1. MgLaIrGe2 (space group C2): HSE06 (remark: doubtful: it includes the strain energy of another functional's geometry) energy relative to the ordered I-4m2 structure 5.626 meV atom⁻¹
2. BiCuFe (space group P4/nmm, No. 129), [001] axis strained uniaxially by +0.8%: LDA near-Fermi-level density of states (DOS, window half-width ≈ 0.2 eV) 0.502 states/eV per atom, spin polarization around the Fermi energy -15.85 %, maximum local spin moment 2.324 μ_B, orbital magnetic moment of the most magnetic element 0.120 μ_B, E_strain 0.235 meV atom⁻¹, applied uniaxial stress (σ > 0 for tension) 0.624 GPa